Simulation summary

| crystal | space group | case | method | remark | result | expt. |
|---|---|---|---|---|---|---|
| Ta2Nb5C7 | C2/m | - | DFT-PBEsol | - | density ρ 9.825 g cm⁻³; average distance from each atom to its closest neighbor 2.215 Å; lattice parameter a 10.43 Å; length of lattice vector b 3.140 Å; lattice constant c 9.442 Å; conventional unit cell angle β 95.67 ° | - |
| wurtzite CdS | P63mc | - | DFT-r2SCAN | - | theoretical minimum direct band gap 1.619 eV | band gap = 2.4 eV (295 K) |
| Cl1 Cs2 P1 Ti1 | P$\bar{6}$m2 | - | PET-OMat-S (machine-learned potential) | - | mean atomic volume 38 Å^3/atom | - |
| Ta1 Te8 W1 | P422 | uniaxially strained by -1.5% along [001] | SevenNet-0 (machine-learned potential) | doubtful: it relaxed to a cell whose proportions differ from the given one's by over 8% | mean atomic volume 30 Å^3/atom | - |